Calculated properties

1. Hf₂Ta₃Ir in P6₃/mmc: r2SCAN meta-GGA mean Bader charge on hafnium atoms 1.34 e, mean Bader charge on tantalum atoms -0.09 e, mean Bader charge on iridium atoms -2.40 e